4H-SiC, chlorine–beryllium defect pair (ClC–BeSi), 4H polytype, charge 0, spin 1/2, on the hexagonal site of C and the quasi-cubic site of Si, about C1 symmetry, nucleus: Si with 3 C at 1.83 Å, 1 Cl at 2.50 Å and 3 Si at 2.63 to 2.65 Å, with the most spin by PBEsol on HSE06 geometries (remark: the isotropic part lacks core polarization) => isotropic ²⁹Si hyperfine coupling a -79.4 MHz, axial ²⁹Si hyperfine coupling b (A∥ = a + 2b) -38.2 MHz
diamond cubic Si in Fd-3m, B on Si's site next to Te on Si's site, charge 0, spin 1/2, about Cs symmetry, nucleus: Si with 4 Si at 2.35 to 2.36 Å, 5.78 Å from the atom with the most spin, mean of 4 alike by r²SCAN on HSE06 geometries (remark: the cell is far too small for this state; sensitive to the k-mesh; the isotropic part lacks core polarization) => isotropic ²⁹Si hyperfine coupling a -18.4 MHz, axial ²⁹Si hyperfine coupling b (A∥ = a + 2b) -0.28 MHz